Calculated properties

Crystal & Symmetry & System & experiment & Method & Remark & Result \\
\hline
a-In-Ga-O (cation ratio In:Ga = 3:1) & - & Ga atom (neighbours O at 1.81, 1.84 and 1.89 Å; nearest metal In at 2.95 Å; 1.78 Å from the defect) with the most spin in its sphere at an O vacancy (charge +1; the missing O was bonded to 3 In and 1 Ga; nearest metals Ga at 1.8 Å, In at 2.3 Å, In at 2.4 Å, In at 3.2 Å and In at 3.7 Å) & - & LAK on r2SCAN geometries & not checked against measurements; a learned potential made the glass; it may ionize in a larger cell; the isotropic part lacks core polarization; this form is never the stable one in HSE06 & isotropic hyperfine parameter for ⁶⁹Ga 1569 MHz; smallest-magnitude principal component of the ⁶⁹Ga HFC tensor 1508 MHz; intermediate-magnitude ⁶⁹Ga A-tensor principal component 1510 MHz; ⁶⁹Ga hyperfine tensor eigenvalue of greatest magnitude 1688 MHz \\
adsorption structure of CF₂ on dehydrated a-SiO₂ bearing 1.4 free OH nm⁻² and strained, surface-exposed silicon atoms & - & coverage 0.69 per nm², reacted: its C on 1 O and 1 Si, inserted into a surface bond, and in the surface 1 Si-O bond opened & - & r2SCAN+rVV10 & this method missed its lab check; one small patch, and a learned potential made the glass; the surface is metastable, as it has a lower form; other products may be lower & reaction energy for chemisorption from the gas, with reaction at the surface (negative = exothermic) -2.82 eV \\
amorphous Si₃N₄ with areal densities of 4.3 × 10¹⁴ NH₂/cm² and 4.3 × 10¹⁴ NH/cm² & - & O atom (in C9H10O2Ru; bonded to C) of reacted RuCpEt(CO)2 (inserted into a surface Si-N bond), areal coverage of 0.86 per square nanometer & - & r2SCAN ΔSCF on r2SCAN+rVV10 geometries & its lab check passed, but had no case like this; one small patch, and a learned potential made the glass; the surface is metastable, as it has a lower form; other products may be lower & O 1s binding energy (referenced to the vacuum level of the adsorbate-free surface, calibrated to one measured line) 536.28 eV \\
c-silicon & - & S(Si)-Al(Si), defect charge of +1 & - & DFT (r2SCAN) & such values missed their lab check; one k-point can split like atoms by about 0.3 eV; the frozen core may make Si's shifts 10 to 20% too large & initial-state ΔEB(Si 2p) w.r.t. perfect crystal (avg. of 3 atoms at r = 3.0 Å from defect center, lower-valued of 2 site types at this r) -0.24 eV; mean Si 2p BE shift vs. defect-free bulk in the initial-state approximation (3 atoms 3.0 Å from the defect centre, higher-valued of 2 groups at this distance) 1.34 eV; initial-state EB(defective) − EB(pristine) for Si 2p, averaged over 4 atoms 4.0 Å from the defect center 0.41 eV; initial-state EB(defective) − EB(pristine) for Si 2p, averaged over 3 atoms 4.8 Å from the defect center 0.41 eV; initial-state EB(defective) − EB(pristine) for Si 2p, averaged over 3 atoms 4.9 Å from the defect center 0.14 eV \\
the reaction H2* → 2 H* on Rh(111) precovered with 11.9 O per nm² & - & 1.01 nm² cell & - & optB88-vdW//rev-vdW-DF2 & the same calculation in rev-vdW-DF2 missed its lab check on clean surfaces' barriers & transition-state energy relative to the adsorbed reactant 0.25 eV; transition-state energy relative to the separately adsorbed products 0.31 eV; energy of the activated complex relative to the reactant in the gas phase 0.18 eV; change in transition-state energy from the clean surface, with both energies relative to the gas 0.53 eV \\
gas-phase dissociative ionization e⁻ + RhCp(CO)(NCMe) → Rh(CO)(NCMe) + Cp⁺ + 2 e⁻ & - & NCMe: acetonitrile & - & B2GP-PLYP-D3(BJ)//ωB97X-D3(BJ) & not checked against measurements & 0 K thermochemical limit for the reaction 11.39 eV \\
Si₂Cl₆ adsorbed on OH-terminated amorphous InGaZnO₄ (6.9 OH nm⁻²) & - & coverage 0.86 per nm², reacted: split into Si2Cl5 (on O) and Cl (on Ga), 1 Si-Cl bond opened & - & ωB97M-V//r2SCAN+rVV10 & not checked against measurements; one small patch, and a learned potential made the glass; the surface is metastable, as it has a lower form; other products may be lower & reaction energy for chemisorption from the gas, with reaction at the surface (negative = exothermic) -2.64 eV \\
the gas-phase reaction MoBr5 + SiH4 → MoHBr4 + SiH3Br & - & - & - & transition-state theory on CCSD(T)//PBE0-D3(BJ) & not checked against measurements & decadic logarithm of the rate per molecule (s⁻¹) at T = 200 °C with 100 Pa of the co-reactant -3.5; decadic logarithm of the rate per molecule (s⁻¹) at T = 300 °C with 100 Pa of the co-reactant -2.5; decadic logarithm of the rate per molecule (s⁻¹) at T = 400 °C with 100 Pa of the co-reactant -1.8 \\
W (tungsten) & Im-3m, no. 229 & stretched along [221], otherwise unconstrained & - & DFT-PBEsol & - & true tensile stress σ at ε = 30% 40.5 GPa \\
RuCp2 adsorbed on bare bixbyite Y2O3(111) & - & adsorbed as the whole molecule, 0.52 per square nanometre & - & RPBE-D3//r2SCAN+rVV10 & not checked against measurements & E_slab+ads − E_slab − E_ads,free -1.00 eV \\
a 4-atom Rh cluster on bare RuO2(110) & - & lowest form found, unreacted with the surface & - & DFT-PBEsol & the same calculation in r2SCAN+rVV10 missed its lab check; includes a change of the slab's own moment; the slab's magnetism may be an artefact; its magnetic state differs between methods & energy per atom to break the cluster up completely into isolated adatoms on the surface 1.11 eV; energy to remove one atom from the cluster as an isolated adatom 2.02 eV \\
a-In–Ga–Zn–O with cation ratio In:Ga:Zn = 4:1:1 & - & 12 Zn atoms, defect-free, melt-quenched sample 3 & - & LAK on r2SCAN geometries & such values missed their lab check; a learned potential made the glass & site-averaged absolute value of C_Q for ⁶⁷Zn (all Zn sites) 22.1 MHz; average absolute ⁶⁷Zn NQCC (C_Q) across the 9 sites bonded to 4 O atoms 21.0 MHz; average absolute ⁶⁷Zn NQCC (C_Q) across the 3 sites bonded to 5 O atoms 25.4 MHz \\
YAG garnet & - & Ru(Y) defect & - & G0W0 from r2SCAN + r2SCAN relaxation energies & less sure for a partly filled d or f shell; a charge may not be stable; an unsure finite-size correction; the carriers may be the host's own; the host's gap may be too narrow; a doubtful quasiparticle; not converged with the cell's size; not checked against measurements & charge-state transition level (-2/-3) referenced to the VBM 6.74 eV \\
the aqueous equilibrium [Ga(C3H4N2)(H2O)5]³⁺ ⇌ [Ga(C3H4N2)(OH)(H2O)4]²⁺ + H⁺ & - & ligand, in any protonation state: imidazole & - & r2SCAN-D4/SMD//B3LYP-D4 with 12 explicit outer waters & the same calculation in ωB97M-V/SMD missed its lab check; the method's mean absolute error on like measurements is 2.6 log units & pK_a at 25 °C 0.3 \\
O on As's site in free-standing monolayer arsenene (buckled honeycomb) & - & - & - & dielectric-dependent range-separated hybrid r2SCAN & - & q at EF = E_VBM + Eg/2 0.00 e; highest accessible stable charge state q 1 e; lowest stable charge state -1 e \\
otherwise clean GaAs(001)-β2(2×4) & - & reaction H* → H(g) (desorption of a radical) at a surface Ga atom at the trench's edge, a neighbouring As bears nothing, 2.55 nm² cell & - & rev-vdW-DF2//r2SCAN+rVV10 & not checked against measurements & E_des 1.81 eV \\
amorphous In-Ga-Zn oxide (In:Ga:Zn = 1:1:4) & - & O atom (bonded to 1 In, 1 Ga and 1 Zn; 1.95 Å from the defect) at interstitial H (charge -1; as a hydroxyl; nearest metals Zn at 2.4 Å, Zn at 2.5 Å, Ga at 2.5 Å, Ga at 2.8 Å and In at 3.2 Å) & - & DFT (r2SCAN) & such values missed their lab check; a learned potential made the glass; it may ionize in a larger cell; metals trap two of the electrons, and in HSE06 such forms are almost never as stable as charge +1; includes a lasting rearrangement of the glass & ¹⁷O QCC (C_Q) 5.10 MHz; asymmetry parameter of the nuclear quadrupole interaction 0.51 \\
Cd(NH₂OH)₂(H₂O)₅²⁺ (aq) & - & distorted pentagonal bipyramidal, singlet, ligand bound by 1 O on N and 1 amine N, protonated at O on N and amine N; ligand, in any protonation state: hydroxylamine & - & ωB97M-V/SMD//B3LYP-D4 with no outer waters & - & Wiberg bond order between cadmium and the ligand's amine nitrogen 0.18; Wiberg bond order from Cd to the ligand's O on N 0.08; lowest Cd–OH2 Wiberg bond index 0.06; largest Cd–water Wiberg bond order 0.11 \\
a stack of pseudomorphic Al0.5Ga0.5N on GaN(0001) & - & interface 2, the N face, (000-1), of GaN against Al0.5Ga0.5N & - & hybrid DFT (HSE06) & the alloy is an ordered stand-in; this method missed its lab check & valence band offset (VBM of GaN less that of Al0.5Ga0.5N) 0.34 eV \\
HfO₂(001) (monoclinic, hydroxylated, bridging OH at 7.6 nm⁻²) & - & Cl atom (in Cl3Hf; bonded to Hf; one of 2 alike) of the adsorbed product of the step O-H* + HfCl4 → O-HfCl3* + HCl, areal coverage of 0.95 per square nanometer & - & HSE06 ΔSCF on r2SCAN+rVV10 geometries & not checked against measurements; the product may have lower forms & Cl 2p3/2 core-electron binding energy shift (ΔCEBE) relative to Cl bound to Hf in an isolated HfCl₄ molecule -2.78 eV \\
CdTe (cadmium telluride) & F-43m, no. 216 & (111) intrinsic stacking fault, 2% biaxial compressive strain in the plane, periodic repeat of 42 Å & - & DFT (r2SCAN) & not checked against measurements; a shift away from the gap comes only from the repetition & calculated bandgap narrowing -0.005 eV; valence band maximum relative to that of the perfect crystal 0.003 eV; conduction band offset relative to the perfect crystal (positive upward) 0.008 eV \\
interstitial O₂ in amorphous In-Zn-O (In:Zn = 1:3) & - & at a site next to a void, relaxing in charge state 0 to triplet O₂ with one O not bonded to any metal and the other bonded to Zn at 2.47 Å, Fermi level at the CBM, relative to O₂ gas & - & HISS & a learned potential made the glass; not checked against measurements, and a related check on crystals missed; without dispersion; one site in one model; includes a lasting rearrangement of the glass & defect formation energy E^f[X^q] for q = -2 -0.46 eV \\
a-In–Ga–Zn–O with cation ratio In:Ga:Zn = 5:1:6 & - & In atom (bonded to 5 O; to 6 O without the defect; 3.30 Å from the defect) at an O vacancy (charge 0; the missing O was bonded to 2 In and 1 Ga; nearest metals Ga at 1.5 Å, In at 1.8 Å, Zn at 3.2 Å, In at 3.3 Å and Zn at 3.4 Å) & - & DFT (r2SCAN) & such values missed their lab check, which had only other elements; a learned potential made the glass; includes a lasting rearrangement of the glass & ¹¹⁵In NQCC (C_Q) -291 MHz; asymmetry parameter of the nuclear quadrupole interaction 0.70 \\
cubic aluminum antimonide & - & S(Sb) defect & AlSb (zinc-blende, F-43m): defect level below the conduction band 146.5 meV, or 0.1465 eV (single crystal, for S, 10 K, donor, substitutional on Sb site; optical transition plus effective-mass 2P± binding energy, infrared absorption) & G0W0 from r2SCAN + r2SCAN+rVV10 relaxation energies & spin-orbit coupling matters here, and is left out; not converged with the cell's size; not checked against measurements & charge-state transition level (+1/0) referenced to the VBM 1.62 eV \\
wurtzite-type GaN with boron substituted on 16.7% of the cation sites & - & -2% biaxially strained (0001) film, disorder represented by a single Ga₄₀B₈N₄₈ SQS, concerted polarization flip through the flat-layered hexagonal structure & - & DFT-PBEsol & - & Ps = ΔP/2 along the c axis 149.9 μC/cm² \\
AlN(0001), with three F for every four top Al atoms & - & etch step *AlF2 + HF(g) → *AlF2-F + H (on 1 N) (HF splitting its H-F bond), cell area 1.00 nm² & - & r2SCAN+rVV10 & the polar slab has an unscreened field & μ⊥(TS) − μ⊥(initial surface) per cell, positive toward the vacuum -0.18 e Å \\
Co (cobalt) & Fm-3m, no. 225 & unsupported (111) film with a thickness of 0.8 nm, made, at 300 K, for charge transport in the [10-1] direction in a slab of 4 atomic planes & - & r2SCAN on rescaled PBEsol geometries & not checked against measurements; a lower magnetic state may have been missed & ballistic electrical conductance per unit width with a rigid -0.2 eV shift of the Fermi level 12.3 G₀/nm; ballistic electrical conductance per unit width with a rigid -0.1 eV shift of the Fermi level 13.3 G₀/nm; ballistic electrical conductance per unit width with a rigid +0.1 eV shift of the Fermi level 12.6 G₀/nm; ballistic electrical conductance per unit width with a rigid +0.2 eV shift of the Fermi level 12.2 G₀/nm \\
HfO₂ in the tetragonal P42/nmc phase with 3.12% calcium and 6.25% niobium substitution on the cation sublattice & - & cell and ions relaxed to zero stress, single Hf₂₉Nb₂CaO₆₄ SQS cell & - & hybrid DFT (HSE06) & not checked against measurements; the tetragonal cell is distorted, and is tetragonal only on average & pseudocubic short-axis length 5.080 Å; middle pseudocubic lattice parameter 5.088 Å; long-axis lattice parameter of the pseudocubic cell 5.160 Å \\
reaction Ir(cod)Cp(g) + 5/4 CH3CH2OH(g) → Ir(s) + 13/8 cod(g) + 5/4 CH3CHO(g) & - & cod: 1,5-cyclooctadiene & - & ωB97M(2) with measured sublimation enthalpies & the same calculation in ωB97M-V missed its lab check & ΔH(298 K) of reaction 1.17 eV \\
platinum cluster (n = 6) on a bare alpha-phase Al₂O₃(0001) substrate & - & adsorption only, no surface reaction & - & HSE06+D3(BJ)//r2SCAN+rVV10 & the same calculation in r2SCAN+rVV10 missed its lab check; the flat form may be barely stable, or a saddle; the flat form isn't level & energy of the heaped or upright form less the flat-lying form 0.11 eV \\
self-trapped holes (a peroxide at charge +2) in amorphous In-Ga-Zn oxide (In:Ga:Zn = 2:1:1) & - & on atoms within a few Å of an O site at the top of the valence band, originally bonded to Zn at 1.92 Å, In at 2.06 Å, In at 2.13 Å & - & DD-PBE0 & a learned potential made the glass; not checked against measurements, and a related check on crystals missed; a single hole may be bound too weakly; one site in one model & effective correlation energy U -0.54 eV \\
Mg guest atoms at the symmetric (10-12)[1-210] tilt boundary of hcp Ru & - & 1.46 solutes per nm² of boundary & - & RPBE & the same calculation in r2SCAN missed its lab check & E_seg at the most stable site (reference: most stable site in bulk Ru, negative = bound) -0.58 eV \\